| Crystal | Symmetry | Theory | Interband ε_2 at 0.5 eV | Interband ε_2 at 0.75 eV | Interband ε_2 at 1 eV | Interband ε_2 at 1.25 eV | Interband ε_2 at 1.5 eV | Interband ε_2 at 2 eV |
|---|---|---|---|---|---|---|---|---|
| MgAgAu₁₄ | P4/mmm, no. 123 | r2SCAN | 63 | 22 | 10 | 5.9 | 3.8 | 1.9 |
| CoIn₄ | Im-3m, no. 229 | r2SCAN | 32 | 21 | 18 | 13 | 16 | 20 |
| Cu₃Al | Immm, no. 71 | r2SCAN | 32 | 14 | 18 | 8.5 | 4.7 | 2.0 |
| TiMoAs2 | P-3m1 | r2SCAN | 56 | 41 | 39 | 35 | 35 | 20 |